compound & case & method & remark & result \\
\hline
a-InGaZnO$_{4}$ (cooling rate 3 K/ps) & O atom (bonded to 2 Ga and 1 Zn; 3.04 Å from the defect) at an O vacancy holding one H (charge +1; as H on metal; the missing O was bonded to 1 Ga and 3 Zn; nearest metals Ga at 1.8 Å, Zn at 1.9 Å, Zn at 2.9 Å, Zn at 3.1 Å and Ga at 3.3 Å) & r²SCAN & such values missed their lab check; a learned potential made the glass; includes a lasting rearrangement of the glass & quadrupole coupling C_Q of ¹⁷O 5.03 MHz; field-gradient asymmetry η 0.68 \\
NF$_{3}$ on an a-SiO$_{2}$ surface with an OH density of 4.1 nm⁻² & coverage 0.69 per nm², intact & r2SCAN+rVV10 & one small patch, and a learned potential made the glass; the surface is metastable, as it has a lower form; at best metastable, as a reacted form is lower in r2SCAN+rVV10 & net Bader charge on the adsorbate -0.02 e; vacuum level shift on adsorption -0.02 eV \\